DFT results

With r²SCAN+rVV10, we obtain for trigonal Hg2Te (space group P3m1, No. 156) a volume of 31.7 Å³ per atom.
Calculations on tetragonal NbCrYO6 (space group P4/nmm, No. 129) with r²SCAN+U yield a volume of 12.1 Å³ per atom.
With a learned potential, on a structure that the potential relaxed and DFT didn't, we obtain for orthorhombic AlTl3Co4Y4 (space group Pmm2, No. 25) a volume by a learned potential, on a structure that it relaxed and DFT didn't of 20.18 Å³ per atom, a formation energy by a learned potential, on a structure that it relaxed and DFT didn't of -0.355 eV per atom and an energy above rivals by a learned potential, on a structure that it relaxed and DFT didn't of 70 meV per atom.
With r²SCAN, we obtain for the (100) monoclinic WTaFeMnSr2Ba2O12 surface (space group Cc, No. 9) (remark: may be polar) a surface energy of 1.03 J/m².